DFT results

According to r2SCAN+rVV10, an α-In2Se3-type monolayer of AlInTe3 (Te-Al-Te-In-Te from the bottom) (the polar form is the one with its fourfold metal below, in the reversed form with its fourfold metal above, on the polar form's lattice) (remark: not checked against measurements) has a valence band maximum relative to the vacuum above (at 0.36 of the way from Γ to M) of -4.894 eV and a conduction band minimum relative to the vacuum above (at 0.95 of the way from Γ to M) of -3.589 eV. At the LDA level, a bilayer of PtSSe (S-Pt-Se from the bottom) on PtS2 in AbC AcB stacking (bottom-up stacking notation, uppercase anions, strained into a commensurate 1×1 cell) (remark: not checked against measurements) shows a valence band maximum relative to the vacuum above of -5.044 eV and a conduction band minimum relative to the vacuum above of -4.367 eV.